DFT results

crystal	system	method	remark	vertical level above valence band of Al0.25Ga0.75N (charge -2 to -3) [eV]	relaxation energy after the vertical transition (charge -2 to -3) [eV]	vertical level above valence band of Al0.25Ga0.75N (charge -3 to -2) [eV]	relaxation energy after the vertical transition (charge -3 to -2) [eV]	mass-weighted displacement ΔQ between the charge states (-2/-3) [amu^½ Å]
vacant Al site near the boundary between Al2O3 and Al0.25Ga0.75N(0001)	d = 3.4 Å from interface 1 into Al0.25Ga0.75N, (0001) Ga-face of Al0.25Ga0.75N abutting Al2O3, NN: 4 N	HSE06	one site in one model; this method missed its lab check	3.23	0.74	1.84	0.65	1.8